At the transition-state theory on optB88-vdW//r2SCAN+rVV10 level, dicarbonyl(methylcyclopentadienyl)(nitrosyl)molybdenum adsorbed on methylated amorphous SiO2 as a model for SiOCH, with 2.8 Si–CH3 nm⁻² and 1.4 OH nm⁻² (1.45 nm² cell) (remark: not checked against measurements; one patch of a glass that a learned potential made; the slab may have a lower form) shows an Arrhenius activation energy of molecular desorption at 250 °C of 0.92 eV, a log10 k_des (k_des in s⁻¹) for desorption of the intact molecule at 150 °C of 7.5, a log10 k_des (k_des in s⁻¹) for desorption of the intact molecule at 250 °C of 9.6, a log10 k_des (k_des in s⁻¹) for desorption of the intact molecule at 350 °C of 11.1 and a log10 k_des (k_des in s⁻¹) for desorption of the intact molecule at 450 °C of 12.1.

At the RPBE//r2SCAN+rVV10 level, the etch step (*Si)(*SiF)2SiF + HF(g) → (*Si)(*SiF)SiF2 + *SiHF (HF breaking the Si-Si chain bond) on F/Si(110) at a coverage of one F on every top-layer Si atom (1.25 nm² cell) (remark: r2SCAN+rVV10 missed its lab check on barriers) shows an E_a (from the adsorbed state) of 2.00 eV, an E_TS (relative to separated reactants) of 2.06 eV, a back-reaction barrier of 1.66 eV and a ΔE‡_overall (maximum of E_j − E_i with state j after state i) of 2.06 eV.